{"formula": "ZrTi2N3", "sg": "I4/mmm", "xc": "PW91", "average DOS within approximately ±0.2 eV of the Fermi level [states/eV per atom]": 0.386}
{"formula": "NbCr", "sg": "R-3m", "xc": "PBEsol", "average DOS within approximately ±0.2 eV of the Fermi level [states/eV per atom]": 1.059, "average Fermi velocity [10⁵ m/s]": 4.523}
{"formula": "In2PSb", "sg": "Cm", "xc": "PBEsol", "average DOS within approximately ±0.2 eV of the Fermi level [states/eV per atom]": 0.412}
{"formula": "Be3InPBi2", "sg": "P-6m2", "xc": "PBEsol", "average DOS within approximately ±0.2 eV of the Fermi level [states/eV per atom]": 0.352}
{"formula": "Ga2B3N4P", "sg": "R3m", "xc": "PBE+D3(BJ)", "average DOS within approximately ±0.2 eV of the Fermi level [states/eV per atom]": 0.147}
{"formula": "HfTi2N3", "sg": "I4/mmm", "case": "-1.2% biaxial strain in the (100) plane", "xc": "TPSS", "average DOS within approximately ±0.2 eV of the Fermi level [states/eV per atom]": 0.355}
{"formula": "B2 NiTi", "xc": "r2SCAN", "average DOS within approximately ±0.2 eV of the Fermi level [states/eV per atom]": 1.245, "average Fermi velocity [10⁵ m/s]": 3.657}
{"formula": "PdPt3SiGe3", "sg": "Pm", "xc": "PBEsol", "average DOS within approximately ±0.2 eV of the Fermi level [states/eV per atom]": 0.246}
{"formula": "NbZr2O6", "sg": "Immm", "case": "-1.6% (001) biaxial strain", "xc": "LAK", "average DOS within approximately ±0.2 eV of the Fermi level [states/eV per atom]": 0.658, "E_strain [meV/atom]": 7.700, "half-trace of the in-plane stress tensor (compression negative) [GPa]": -6.735}
{"formula": "RuSbBr6", "sg": "P-31m", "xc": "LDA", "remark": "doubtful: the smearing may have much effect on the result", "average DOS within approximately ±0.2 eV of the Fermi level [states/eV per atom]": 0.868, "spin polarization ratio near the Fermi energy [%]": -33.22, "maximum local spin moment [μ_B]": 0.278}
{"formula": "TaW2MoN4", "sg": "P-3m1", "case": "-1.6% (0001) biaxial strain", "xc": "optB88-vdW", "average DOS within approximately ±0.2 eV of the Fermi level [states/eV per atom]": 0.413}
{"formula": "WZr3Si4", "sg": "Pm", "xc": "r2SCAN", "average DOS within approximately ±0.2 eV of the Fermi level [states/eV per atom]": 0.466}
{"formula": "Ti3PtSi4", "sg": "Pm", "case": "-1.5% (001) biaxial strain", "xc": "PBE", "average DOS within approximately ±0.2 eV of the Fermi level [states/eV per atom]": 0.607, "E_strain [meV/atom]": 3.795, "half-trace of the in-plane stress tensor (compression negative) [GPa]": -2.810}
{"formula": "TaVN2", "sg": "Pmm2", "case": "-2% [100] uniaxial strain", "xc": "PBEsol", "average DOS within approximately ±0.2 eV of the Fermi level [states/eV per atom]": 0.113}
{"formula": "beta-nickel monoaluminide", "case": "+1.5% (111) biaxial strain", "xc": "PBEsol", "average DOS within approximately ±0.2 eV of the Fermi level [states/eV per atom]": 0.422, "average Fermi velocity [10⁵ m/s]": 6.961, "E_strain [meV/atom]": 5.997, "half-trace of the in-plane stress tensor (compression negative) [GPa]": 5.711}
{"formula": "Mo4Re", "sg": "C2/m", "case": "-0.5% (001) biaxial strain", "xc": "PBE", "average DOS within approximately ±0.2 eV of the Fermi level [states/eV per atom]": 0.816}
{"formula": "Sr2TiMnO6", "sg": "P4/mmm", "case": "+4.5% shear strain between [110] and [001]", "xc": "PBE", "remark": "not the ground state; doubtful", "average DOS within approximately ±0.2 eV of the Fermi level [states/eV per atom]": 0.074, "spin polarization ratio near the Fermi energy [%]": 94.03}
{"formula": "PdAuAgIn", "sg": "F-43m", "case": "+1.5% (111) biaxial strain", "xc": "LDA (VWN)", "average DOS within approximately ±0.2 eV of the Fermi level [states/eV per atom]": 0.320, "average Fermi velocity [10⁵ m/s]": 11.55}
{"formula": "Mg3PbS4", "sg": "Pm-3m", "xc": "PBE", "average DOS within approximately ±0.2 eV of the Fermi level [states/eV per atom]": 0.021}
{"formula": "ZrNbW2N4", "sg": "Pmm2", "case": "biaxially strained by -1.5% in the (001) plane, cell otherwise fixed", "xc": "PBEsol", "average DOS within approximately ±0.2 eV of the Fermi level [states/eV per atom]": 0.241, "E_strain [meV/atom]": 12.86, "half-trace of the in-plane stress tensor (compression negative) [GPa]": -13.30}
{"formula": "TaWMo2P4", "sg": "Pmm2", "case": "-0.8% biaxial strain in the (001) plane", "xc": "revPBE+SOC", "average DOS within approximately ±0.2 eV of the Fermi level [states/eV per atom]": 0.373}
{"formula": "TaReS2Se2", "sg": "P3m1", "xc": "PBEsol", "average DOS within approximately ±0.2 eV of the Fermi level [states/eV per atom]": 0.754}
{"formula": "TaNbC2", "sg": "P4/mmm", "xc": "revTPSS", "average DOS within approximately ±0.2 eV of the Fermi level [states/eV per atom]": 0.328, "average Fermi velocity [10⁵ m/s]": 8.670}
{"formula": "MoIrSe4", "sg": "P2/m", "xc": "LDA", "average DOS within approximately ±0.2 eV of the Fermi level [states/eV per atom]": 0.806, "spin polarization ratio near the Fermi energy [%]": 23.08, "maximum local spin moment [μ_B]": 1.072}
{"formula": "Ag3Sb", "sg": "Pmm2", "xc": "PW91", "average DOS within approximately ±0.2 eV of the Fermi level [states/eV per atom]": 0.295, "average Fermi velocity [10⁵ m/s]": 8.714}
{"formula": "1T-titanium(IV) selenide", "case": "at 1.5 gigapascals", "xc": "MS2", "average DOS within approximately ±0.2 eV of the Fermi level [states/eV per atom]": 0.241, "average Fermi velocity [10⁵ m/s]": 3.496}
{"formula": "TiNbRu2", "sg": "P4/mmm", "case": "+2% biaxial strain in the (001) plane, other dimensions held", "xc": "PBEsol", "average DOS within approximately ±0.2 eV of the Fermi level [states/eV per atom]": 0.959, "average Fermi velocity [10⁵ m/s]": 3.261, "E_strain [meV/atom]": 16.79, "half-trace of the in-plane stress tensor (compression negative) [GPa]": 9.536}
{"formula": "AuCu", "sg": "P4/mmm", "case": "cell parameters taken from NiCu", "xc": "PBEsol", "average DOS within approximately ±0.2 eV of the Fermi level [states/eV per atom]": 0.206, "average Fermi velocity [10⁵ m/s]": 12.19, "intraband plasma frequency ω_p (isotropic average) [eV]": 9.092, "ab-plane unscreened plasma frequency [eV]": 8.655, "bare c-axis plasma frequency ω_p,c [eV]": 9.909, "bulk resistivity × MFP, directional mean [10⁻¹⁶ Ω m²]": 7.843}
{"formula": "SrZrPd4Ga4", "sg": "P4mm", "case": "biaxially strained by -4.5% in the (001) plane, cell otherwise fixed", "xc": "PBEsol", "average DOS within approximately ±0.2 eV of the Fermi level [states/eV per atom]": 0.550}
{"formula": "Zr2NbV2Re", "sg": "C2/m", "case": "-1.5% (010) biaxial strain", "xc": "optB86b-vdW", "average DOS within approximately ±0.2 eV of the Fermi level [states/eV per atom]": 1.105}
{"formula": "copper iron diselenide", "sg": "P3m1", "case": "biaxially strained by +1.5% in the (0001) plane, cell otherwise fixed", "xc": "PBEsol", "average DOS within approximately ±0.2 eV of the Fermi level [states/eV per atom]": 1.066, "average Fermi velocity [10⁵ m/s]": 1.803, "spin polarization ratio near the Fermi energy [%]": -39.66, "maximum local spin moment [μ_B]": 3.129}
{"formula": "TaNbCN", "sg": "P3m1", "case": "-2.4% (0001) biaxial strain", "xc": "PBE", "average DOS within approximately ±0.2 eV of the Fermi level [states/eV per atom]": 0.340, "average Fermi velocity [10⁵ m/s]": 4.791}